First-principles data

We ran transition-state theory on r2SCAN+rVV10 on the etch step (*Ge)GeCl3 + Cl(g) → *Ge• + GeCl4(g) (Cl• breaking the last Ge-Ge back bond; once the site has reacted with 2 Cl2) on 2×1-reconstructed Si₀.₅Ge₀.₅(100) surface, one Cl per dimer atom (starting bonds around one Ge of the site, in Å: r(Ge–Cl) = 2.17, 2.17 and 2.18, r(Ge–Ge) = 2.57, lateral cell area 1.22 nm²) (remark: this method missed its lab check on barriers; a lower path may exist; includes the strain of a crowded layer; one random arrangement of the alloy; semilocal DFT tends to lower or remove radicals' barriers) and found that its base-10 logarithm of the forward rate constant in s⁻¹ at 25 °C, with the adsorbed state as the initial state is 5.5, its base-10 logarithm of the forward rate constant in s⁻¹ at 250 °C, with the adsorbed state as the initial state is 8.4 and its base-10 logarithm of the forward rate constant in s⁻¹ at 600 °C, with the adsorbed state as the initial state is 9.9. When a Zn atom (bonded to 4 O; 2.74 Å from the defect) at interstitial H (charge +1; as a hydroxyl; nearest metals Zn at 2.4 Å, Ga at 2.5 Å, Zn at 2.7 Å, Zn at 3.3 Å and Zn at 3.3 Å) in low-density amorphous InGaZnO₄ (4.75 g/cm³) is calculated with r2SCAN (remark: not checked against measurements; a learned potential made the glass; includes a lasting rearrangement of the glass; without the cell's charged background, about 0.2 eV higher per unit of positive charge; with the core hole its sign may differ), the Zn 1s BE shift (initial state only) vs. mean Zn BE of the defect-free film is -0.53 eV and the initial-state Zn 1s core-level binding energy shift relative to the same atom in the defect-free structure is 0.24 eV. We ran PBEsol at r2SCAN's lattice on C on O's site next to Lu on Hf's site in monoclinic HfO2 (P21/c) (charge +2, at a 3-fold site of O, C1 symmetry) and found that its d_min(C–O) at the defect is 1.370 Å. When the isolated neutral W–Tl diatomic system (lowest-energy electronic solution found, vs. two non-interacting atoms) is calculated with scalar-relativistic PBE0 (remark: not checked against measurements; lacks spin-orbit coupling, which matters here), the pair interaction energy at an interatomic distance of 1.2 Å is 140.7 eV, the pair interaction energy at an interatomic distance of 1.3 Å is 93.34 eV, the pair interaction energy at an interatomic distance of 1.4 Å is 62.49 eV, the pair interaction energy at an interatomic distance of 1.5 Å is 41.60 eV, the pair interaction energy at an interatomic distance of 1.6 Å is 27.61 eV and the pair interaction energy at an interatomic distance of 1.8 Å is 11.93 eV.